Simulation summary

r2SCAN on a learned potential's paths gives Ru(i) migration in Heusler Ru2MnGa (path: the easiest) a migration barrier of 0.58 eV.
r2SCAN gives diffusion of the Ga(Au)-V(Au) complex in gold an Em (3D) of 0.31 eV, a diffusion activation energy Q of 0.61 eV, a monovacancy formation energy of 0.46 eV and an E_bind of the vacancy-impurity complex (attractive if > 0) of 0.16 eV.
r2SCAN gives K(i) migration in diamond-cubic carbon (charge state +1) an Em (3D) of 2.43 eV.
r2SCAN predicts that As(i) migration in bulk 2H-tungsten(IV) selenide (charge state 0, unpaired electrons: 1) has an Em in the (0 0 1) plane of 0.89 eV and an upper bound on the 3D migration barrier of 2.71 eV.
r2SCAN predicts that Mn(i) migration in zinc-blende boron nitride (charge state 0, unpaired electrons: 1) (remark: If the spin changes on the way, to 3 unpaired electrons, the barrier in r2SCAN could be as low as 1.60 eV; If the spin changes on the way, to 3 unpaired electrons, the barrier in HSE06 could be as low as 1.38 eV; this method missed its lab check) has an Em (3D) of 1.93 eV.
r2SCAN predicts that Pt(i) migration in θ-aluminium oxide (charge state +2) has a ΔEm ([0 1 0] direction) of 1.11 eV, an upper-bound migration barrier for 2D percolation within the (2 0 -1) plane of 2.58 eV and an upper bound on the 3D migration barrier of 2.64 eV.
r2SCAN on a learned potential's paths predicts that Pt vacancy (V(Pt)) diffusion in Ba-Pt compound BaPt5 (#191) (path: the easiest) has a migration barrier of 1.79 eV.
HSE06 predicts that O migration by the interstitial mechanism in GaAs (F-43m) (zinc-blende, charge 0) has an Em (3D) of 1.79 eV.
r2SCAN predicts that diffusion of the Ti(Zr)-V(Zr) complex in rock-salt zirconium mononitride (remark: The lowest form has the vacancy as far from the guest as the definition allows, so they may repel, and be kept together only by the definition) has an Em (3D) of 3.95 eV and an energy of the highest saddle point for an impurity jump of 3.43 eV.
HSE06 predicts that diffusion of the La(Y)-V(Y) complex in rhombohedral yttrium oxide fluoride (charge state -3) has an Em in the (0 0 1) plane of 3.35 eV and an energy of the highest saddle point for an impurity jump of 3.09 eV.
RPA+ on HSE06's orbitals predicts that Ge(i) migration in zinc(II) selenide (charge state +2) (remark: this method missed its lab check) has an Em (3D) of 0.74 eV.
RPA+ on HSE06's orbitals predicts that diffusion of the Al(Cd)-V(Cd) complex in cadmium(II) telluride (charge state -1) (remark: this method missed its lab check) has an Em (3D) of 1.75 eV.